DFT results

Calculations on Y2GaTe(001) (Cmcm) (10.3 Å thick film) with DFT (PBEsol) yield a surface energy γ of 1.14 J/m².
With DFT (PBEsol), we obtain for the neutral Vac(Ge) defect in Mo2Ru3Si3Ge2 (P2/m) (supercell of 30 atoms) a DOS within ~0.4 eV of EF of 0.562 states/eV per atom.
Calculations on the neutral Vac(Fe) defect in ScFe2CP (Cmcm) (30 atoms per supercell, pure elements as reference) with r2SCAN meta-GGA yield a formation enthalpy of 1.86 eV.
With r2SCAN+D3(BJ), we obtain for L12 NbRu3 (Pm-3m) a V/N of 14.3 Å³/atom.
Calculations on the Si(Ge) defect in La2NiGeO6 (C2/m) (sublattice concentration 1/4) with r2SCANh (remark: not the ground state) yield a calculated widest band gap in the vicinity of the Fermi level of 3.808 eV, a calculated energy gap between occupied and unoccupied states of 3.808 eV, a total magnetic moment per cell of 8 μ_B and a maximum atom-resolved spin moment of 1.725 μ_B.
Calculations on SmOs2 (P63/mmc) with DFT (PBEsol) yield a V/N of 17.8 Å³/atom.
With DFT (PBEsol), we obtain for Sn2Ge6Se6TeS (Imm2) a V/N of 23.2 Å³/atom.
Calculations on Y3Au3Ag3In2Ga (Imm2) with SevenNet-l3i5 (machine-learned potential) yield a maximum zone-centre phonon frequency ω_max of the modelled cell of 161.8 1/cm.
Calculations on TiBrCl (Cm) with HSE06+D3 yield a V/N of 21.0 Å³/atom.
Calculations on the Zr(Y) defect in YMnNi4 (F-43m) (sublattice concentration 1/4) with PBEsol+DMFT yield a largest screened d-shell local moment in the paramagnetic phase of 3.829 μ_B and a max. instantaneous d moment of 3.930 μ_B.
With DFT-LDA, we obtain for Ga2PSb(11-20) (P3m1) (8.1 Å thick film) an ionisation energy of 5.10 eV.
With HSE06+D3(BJ), we obtain for a sheet of Zr2Pt3Se10 (C2/m) (2 layers) an electron affinity (EA) of 4.54 eV.